First-principles data

Crystal & Symmetry & System & Method & Remark & Result \\
\hline
surface step CH$_{3}$OH* → CH$_{3}$* + OH* on Ru (10$\bar{1}$5) precovered by 1.8 C6H5C2H5 per nm² & - & 1.69 nm² cell, PhEt: ethylbenzene & harmonic transition-state theory on RPBE//rev-vdW-DF2 & only an estimate, as no saddle converged & log₁₀(k_−1/s⁻¹), reverse step, per site with θ = 1 for each reacting adsorbate, T = 300 °C -9.0; log10 of the reactive sticking coefficient at 300 °C, neglecting site blocking by the layer -15.6 \\
hydroxylated (101) face of α-cristobalite SiO$_{2}$ with 4.9 OH nm⁻² present as single silanols & - & band of the rock of CH3 bonded to N (mixed with the antisymmetric N-C stretch of CH3 bonded to N; the 3rd highest in wavenumber of 3 such; one mode per cell) at the reacting site after the step Zn-O-H* + Hf(NMe2)4 → Zn-O-Hf(NMe2)3* + HNMe2 (earlier: ZnMe2 binds at O-H and loses Me as CH4, then H2O replaces the grafted group's Me with OH, releasing CH4), A$_{cell}$ = 1.6 nm² & r2SCAN+rVV10 & not checked against measurements; the product may have lower forms & I$_{IR}$ per cell (E ⊥ surface) 0.2 km/mol \\
a shorted capacitor of polar (Pca21) ZrO2 (111) between Ru(0001) electrodes & - & 6 cation planes thick, hcp Ru strained to fit the film, abrupt single-domain model, polarization counted from cubic fluorite, with 1/2 F added for each outermost cation at its top interface, polarized away from the top interface, at the interface that the polarization points away from & r2SCAN+rVV10 & not checked against measurements & area-normalised count of contacts from film zirconium to electrode ruthenium 8.8 per nm²; minimum d(Zr–Ru) across the interface (film Zr, electrode Ru) 3.43 Å; average Zr(film)–Ru(electrode) contact distance 3.64 Å \\
cubic Y$_{2}$O$_{3}$ & Ia$\bar{3}$, No. 206 & Ni hopping between interstitial positions, path: the lowest for long-range travel, charge +2 & hybrid DFT (HSE06) & the supercell may bias an open shell's anisotropy; not checked against measurements & rate of change of the diffusion barrier with equibiaxial tensile strain in the (001) plane, lowest value over orientations -56 meV/%; dE_m/dε for in-plane biaxial strain, (001) plane (ε > 0 in tension, max. over orientations) -11 meV/%; smallest signed change in migration barrier per unit tensile strain over all orientations, uniaxial stress along [110] -64 meV/%; maximum strain derivative of the migration barrier over orientations, uniaxial stress along [110] (tensile strain positive) 51 meV/% \\
wurtzite AlN & P63mc & Ni on Al's site, charge 0, spin 3/2, about C3v symmetry, nucleus: Al with 4 N at 1.88 to 1.90 Å, 3.08 Å from the atom with the most spin, mean of 3 alike & r2SCAN on HSE06 geometries & - & e²qQ/h of ²⁷Al 2.15 MHz; integrated spin magnetization in the atom's Voronoi volume 0.006 electrons \\
wurtzite GaN & - & native N interstitial paired with a Ge atom occupying a Ga lattice site (N$_{i}$–Ge$_{Ga}$), M$_{tot}$ = 2 μ_B at q = +2, M$_{tot}$ = 1 μ_B at q = +1 & DFT (r2SCAN) & the pair isn't bound at some charges & generalized coordinate change ΔQ, charge states +2/+1 1.85 amu^½ Å; largest single-atom relaxation between charge states +2 and +1 0.09 Å \\
amorphous InGaZnO4 & - & Zn atom (neighbours O at 1.96, 1.99, 2.12 and 2.43 Å; H at 1.62 Å; nearest metal Ga at 2.78 Å; 1.62 Å from the defect) at an O vacancy with one H 2.1 Å away (charge -1; as H on metal; the missing O was bonded to 1 Ga and 2 Zn; the metals nearest to the vacant site are Zn at 1.4 Å, Ga at 1.6 Å, Zn at 2.8 Å, Zn at 3.4 Å and Zn at 3.6 Å) & LAK on r2SCAN geometries & such values missed their lab check; a learned potential made the glass; metals trap two of the electrons, and in HSE06 such forms are almost never as stable as charge +1 & ⁶⁷Zn quadrupolar coupling constant C_Q 20.2 MHz; electric field gradient asymmetry parameter 0.74 \\
O vacancy with added S near the interface of HfO2/SiO2 on Si0.75Ge0.25(001) strained to Si & - & in a-SiO$_{2}$, 0.1 Å from Si$_{0.75}$Ge$_{0.25}$/SiO$_{2}$ interface 1 at the top Si$_{0.75}$Ge$_{0.25}$(001) surface & hybrid DFT (HSE06) & one site in one model; not checked against measurements & passivation reaction energy (negative if exothermic) exchanging atoms with orthorhombic S8 (Fermi level at mid-gap of Si0.75Ge0.25) -0.80 eV; passivation reaction energy (negative if exothermic) from H2S, releasing H2 (Fermi level at mid-gap of Si0.75Ge0.25) -0.38 eV \\